{"formula": "P replacing one Si atom near the interface of the HfO2/Si(001) stack after H addition", "case": "interface 1 (HfO2 on the upper Si(001) face), 0.4 Å into the Si", "xc": "r2SCAN meta-GGA", "remark": "one site in one model; includes a wider rearrangement of the stack; not checked against measurements", "binding energy relative to interstitial H at a depth of 7.9 Å in the Si (positive if bound) with the Fermi level at Si midgap [eV]": 1.32, "energy gained on trapping H from an interstitial site 7.9 Å deep in the Si with E_F at the bottom of the Si conduction band [eV]": 2.17}